Q: What does HSE06-D3(BJ)//r2SCAN+rVV10 give for the reaction Hf* + 4 F* + 3 Si(CH3)3(OCH3)(g) → Hf vacancy + HfF(OCH3)3(g) + 3 SiF(CH3)3(g) at a top Hf atom (originally bonded to already come out onto the surface, 6.3 Å from its site, and has 6 F) on HfO2(-111) (monoclinic, fluorinated surface, 18.3 F/nm²) (1.31 nm² supercell with the surface rebuilt) (remark: r2SCAN+rVV10 missed its lab check on which materials etch; the surface has many rebuilt forms, and lower ones may exist; the surface is metastable, as it has a lower form)?
A: The ΔE_overall per atom removed is 2.30 eV.

Task: estimate the HSE06 on r2SCAN geometries result for an In atom (with a share of the trapped electrons; neighbours O at 2.16, 2.17 and 2.38 Å; nearest metal Zn at 2.71 Å; 5.19 Å from the defect) at interstitial H (charge -1; as a hydroxyl; nearest metals In at 2.5 Å, In at 2.7 Å, Zn at 2.8 Å, Zn at 2.8 Å and In at 2.9 Å) in amorphous In-Ga-Zn-O (In:Ga:Zn = 2:1:1) (remark: such values missed their lab check, which had only other elements; a learned potential made the glass; the structure isn't a minimum in HSE06; metals trap two of the electrons, and in HSE06 such forms are almost never as stable as charge +1; includes a lasting rearrangement of the glass).
Answer: ¹¹⁵In NMR quadrupolar coupling parameter C_Q 406 MHz and electric field gradient asymmetry parameter 0.77

Task: estimate the ωB97M-V//ωB97X-D3(BJ) result for the gas-phase dissociative electron attachment e⁻ + SiMe(NMe2)3 → SiMe(NMe2)2 + NMe2⁻ (remark: not checked against measurements).
Answer: thermodynamic energy threshold E_thr at 0 K 3.81 eV

Task: estimate the r2SCAN on HSE06 geometries result for the complex formed by Si substituting for Hf and C substituting for O in monoclinic HfO2 (charge +1, spin 1/2, on the O site with 4 Hf at a mean 2.20 Å, about C1 symmetry, nucleus: O with 3 Hf at 2.06 to 2.14 Å, 2.7 Å from the atom with the most spin) (remark: this charge is never the stable one).
Answer: ¹⁷O nuclear quadrupole coupling e²Qq/h -1.13 MHz and Voronoi spin population of the atom 0.026 electrons

Task: estimate the scalar-relativistic LDA result for an isolated pair of neutral Ti and Cu atoms (lowest electronic state found, classical scattering by the repulsive part of the potential, by centre-of-mass energy) (remark: not checked against measurements).
Answer: σMT(E = 100 eV) 3.14 Å², σMT(E = 300 eV) 1.92 Å², σMT(E = 1000 eV) 1.02 Å² and σMT(E = 3000 eV) 0.530 Å²

Q: What does PBE0-D3(BJ) give for the gas-phase reaction SiH(NMe2)3 + HF → SiHF(NMe2)2 + HNMe2 (remark: not checked against measurements; the barrier from the reactants' complex may be much higher)?
A: The ΔH‡ (298 K), one step, relative to separated reactants is 2.0 kJ mol⁻¹ and the single-step activation entropy from isolated reactants at T = 298 K, p = 1 bar is -149 J/(mol K).

Task: estimate the r2SCAN result for Fe segregant at the coincidence interface between Cu(111) and β-Si3N4(0001) (Γ = 1/0.50 atoms/nm², 9:1 interface supercell, twisted by 0°, Si3N4 lattice strained -0.3% and -0.3%) (remark: this method missed its lab check; an idealized interface, with no sites tried inside the Si3N4; the conductor would break within itself first; the fracture surfaces are metastable; includes a transfer of charge that parted faces wouldn't have).
Answer: Rice-Wang change in cleavage work per impurity atom (negative when embrittling), impurity left on the Si3N4 side of the cleaved interface -0.24 eV and change in interfacial work of separation ΔW_sep per area, solute on the Si3N4 side after fracture -0.08 J/m²

Task: estimate the r2SCAN-D4//rev-vdW-DF2 result for the sublimation 1/2 Ti2(C6H15NSi)2(NMe2)4(s) → TiC10H27N3Si(g) (C6H15NSi has SMILES CC[Si]([N-2])(CC)CC) (molecular crystal, SG P21/c, 2 f.u./primitive cell) (remark: the same calculation in rev-vdW-DF2 missed its lab check on differences between like compounds).
Answer: E_sub (no ZPE or thermal corrections) 295.4 kJ mol⁻¹ and enthalpy of sublimation at 298 K 292.0 kJ mol⁻¹

Q: What does r2SCAN+rVV10 with HSE06 band edges give for Na in an interstitial position in h-BN (growth conditions chosen to minimise the dopant's formation energy, Na chemical potential 0 eV referenced to the element) (remark: a lower state may be missing; not checked against measurements)?
A: The formation energy E_f of the defect with charge +1 for a Fermi level at the top of the valence band is -1.99 eV and the energy of defect formation with the Fermi level at the gap centre is 0.77 eV.

Task: estimate the RPBE//rev-vdW-DF2 result for the reaction Al(acac)(CH3)* → Al(CH3)* + acac* on Mo(321) (acac: acetylacetonate) (remark: this method puts whole depositions too far uphill).
Answer: surface reaction energy ΔE, each adsorbate in its own cell -0.11 eV

Q: What does PBEsol on rescaled r2SCAN geometries give for a free-standing 1.13 nm thick (110) film of MoSi2 (I4/mmm) (5 atomic layers) (remark: not checked against measurements)?
A: The energy ΔE above the bulk crystalline phase (T = 0 K) is 0.358 eV per atom and the excess energy normalized by the nominal surface area at 0 K is 2.44 J/m².

Q: What does PBEsol ΔSCF on r2SCAN+rVV10 geometries give for a C atom (bonded to H, N and 2 C; one of 2 alike) of gaseous (diisopropylamino)silane (SiH3(NiPr2)) (in the isolated-molecule limit)?
A: The carbon 1s ionisation energy referred to the vacuum level and calibrated against one measured line is 291.39 eV and the C 1s binding energy shift relative to C bonded to 4 H in gas-phase CH4 is 0.55 eV.

Task: estimate the r2SCAN + T-matrix and Boltzmann transport result for Se substituting for Ge in zincblende Ge0.5Si0.5 (ordered cell, 1 × 10²⁰ defects per cm³, each with charge +1 and 1 unpaired spin, no phonon scattering by free carriers) (remark: this method missed its lab check on dopants that give free carriers; leaves out scattering by the defect's spin or reorientation; the real, disordered material conducts heat much less well).
Answer: average phonon-defect scattering rate at 0.5 THz due to force-constant changes only 0.094 ns⁻¹, average phonon-defect scattering rate at 1 THz due to force-constant changes only 1.8 ns⁻¹, average phonon-defect scattering rate at 1.5 THz due to force-constant changes only 14 ns⁻¹, average phonon-defect scattering rate at 2 THz due to force-constant changes only 86 ns⁻¹, average phonon-defect scattering rate at 3 THz due to force-constant changes only 69 ns⁻¹ and average phonon-defect scattering rate at 4 THz due to force-constant changes only 43 ns⁻¹

Task: estimate the DD-r2SCAN result for Co in an interstitial position in 4H-SiC (spin magnetic moments of 2 and 1 μB in charge states +1 and 0, respectively, metastable in charge state 0) (remark: one charge is never the lowest (negative U)).
Answer: charge-state transition level (+1/0) referenced to the VBM 2.66 eV and charge-state transition level (+1/0) under the CBM 0.85 eV

Q: What does r2SCAN give for interstitial C diffusion in IrSi (Pnma, #62) (at the energy maximum along the 3D migration pathway, 3 Si and 1 Ir around C, host Si pushed off regular sites) (remark: rough, from a coarse k-mesh)?
A: The trace of the relaxation volume tensor is 8.8 Å³.

Task: estimate the r2SCAN + Boltzmann transport with a constant relaxation time result for HfVP (Pnma) (r2SCAN structure, axes b < a < c) (remark: this method missed its lab check on Hall coefficients for a constant mean free path; a component's sign depends on the scattering that is assumed).
Answer: ordinary low-field Hall coefficient RH for B ∥ a at 295 K (negative for electrons) 0.784 ×10⁻¹⁰ m³/C, low-field Hall coefficient R0 for H ∥ b at T = 295 K -2.66 ×10⁻¹⁰ m³/C, low-field ordinary Hall coefficient RH at 295 K for B ∥ c -5.99 ×10⁻¹⁰ m³/C and orientationally averaged weak-field ordinary Hall coefficient at 295 K -2.62 ×10⁻¹⁰ m³/C

Q: What does r2SCAN+rVV10 give for a gain peak (mostly the twist of NH2 bonded to Mo and Si) in the infrared difference spectrum (after less before, reacting groups only, field normal to the surface, 20 cm-1 line width) of the step Mo(CO)6 → Mo(CO)5* + CO on β-Si3N4(0001) with 6.0 NH2 and 6.0 NH per nm² (1.5 nm² cell) (remark: such values missed their lab check in r2SCAN+rVV10; the product may have lower forms)?
A: The harm. freq. is 1086 cm⁻¹.

Task: estimate the rev-vdW-DF2//r2SCAN+rVV10 result for the reaction H* + H* → H2(g) (recombinative desorption) at the two atoms of one dimer (Si-H and Si-H) on otherwise adsorbate-free Si(001) 2×1 surface with one As atom in the subsurface directly under the adsorption site (2.36 nm² simulation cell) (remark: r2SCAN+rVV10 missed its lab check on barriers).
Answer: activation barrier 2.45 eV and activation energy of the reverse reaction starting from the adsorbed products 0.70 eV

Q: What does LAK on r2SCAN geometries give for an O atom (bonded to 1 In, 1 Ga and 1 Zn; 3.14 Å from the defect) at interstitial H (charge -1; as H on metal; nearest metals In at 1.9 Å, In at 2.0 Å, Zn at 3.3 Å, Zn at 3.3 Å and Ga at 3.3 Å) in amorphous InGaZnO4 (remark: such values missed their lab check; a learned potential made the glass; usually not the lowest form at this charge)?
A: The ¹⁷O quadrupole coupling constant (C_Q) is 4.32 MHz.

Q: What does r2SCAN-D4//ωB97X-D3(BJ) give for gaseous Rh(hfac)(CO)2 (name: dicarbonyl(hexafluoroacetylacetonato)rhodium) (remark: not checked against measurements)?
A: The IE_v is 9.01 eV, the adiabatic ionization energy is 8.90 eV, the vertical electron affinity (VEA) is 1.50 eV, the EA_ad is 2.02 eV and the E(neutral) − E(anion) at the anion's equilibrium geometry is 2.22 eV.

Task: estimate the PBE0-D3(BJ) result for gaseous TeMe(tBu).
Answer: shortest centre–ligand Te–C bond length 2.136 Å, maximum centre–ligand Te–C bond distance 2.185 Å, IAO atomic charge at the Te center 0.23 e and net Bader charge on the Te center 0.37 e

Q: What does rev-vdW-DF2//r2SCAN+rVV10 give for the reaction O-H* + HfCp2Me2 → O-Hf(C5H5)Me2* + CpH (HfCp2Me2 = bis(cyclopentadienyl)dimethylhafnium) on a-TiO2 slab with 4.1 surface OH per nm² (1.46 nm² periodic slab model) (remark: r2SCAN+rVV10 missed its lab check on barriers; one patch of a glass that a learned potential made)?
A: The activation barrier from the adsorbed state is 1.10 eV and the ΔETS (vs. separated reactants) is 0.19 eV.

Q: What does B3LYP-D4/C-PCM give for the first transition state in the aqueous oxidation of the Ge-Sn bond of Ge(OH)3-SnH3 (a cluster model of GeSn) by peracetic acid (3 further explicit waters, etchant at 1 mol/L, multistep oxidation; at this point: Sn-O forms and Ge-Sn breaks)?
A: The Ge-Sn bond distance (bond to the leaving group) is 2.903 Å and the imaginary frequency (absolute value) is 111 cm⁻¹.

Task: estimate the HSE06 on r2SCAN geometries result for a Ga atom (bonded to 4 O; 2.76 Å from the defect) at interstitial H (charge +1; as a hydroxyl; nearest metals Ga at 2.2 Å, Ga at 2.3 Å, Ga at 2.6 Å, Ga at 2.8 Å and Ga at 3.4 Å) in a-Ga-Zn-O (cation ratio Ga:Zn = 2:1) (remark: such values missed their lab check; a learned potential made the glass).
Answer: ⁷¹Ga quadrupole coupling C_Q (eQV_zz/h) 28.5 MHz